At the rev-vdW-DF2//r2SCAN+rVV10 level, the reaction SiMe(NMe2)3 → SiC7H21N3(H)* (in which the surface's O-H bond parts, with what it took from the surface in brackets; SiMe(NMe2)3 = tris(dimethylamino)(methyl)silane) on amorphous SiO$_2$ with 4.1×10¹⁴ OH/cm² (surface cell area 1.45 nm²) (remark: r2SCAN+rVV10 missed its lab check on barriers; one patch of a glass that a learned potential made; the adsorbed and transition states count from slightly different forms of the surface; the reference surface relaxed to a lower form; the slab has a lower form) shows an energy barrier with respect to the adsorbed state of 0.25 eV.
At the r2SCAN+rVV10 level, the reaction BCl3 → BCl2* + Cl* (dissociative adsorption) on bare Si(100), with buckled dimers (p(2×2)) (1.18 nm² cell) (remark: this method missed its lab check on barriers; no saddle was found) shows an activation barrier (from the start of the path) of 0.00 eV.